formula	case	theory	remark	top of the occupied states relative to that of the polar Pca2_1 phase, anion-aligned [eV]	conduction band edge relative to that of the polar Pca21 phase, with levels aligned at the anions [eV]
P42/nmc tetragonal ZrO2:(Sc,Cl), Sc on 3.12% of cation sites, Cl on 1.56% of anion sites	stress-free, one quasi-random Zr31ScO63Cl cell	HSE06 on r2SCAN+rVV10 geometries	not checked against measurements	0.02	0.10